Calculations on tetragonal CsNb₄O₆ (P4/mmm) with DFT-r2SCAN yield a bulk modulus of 197 GPa.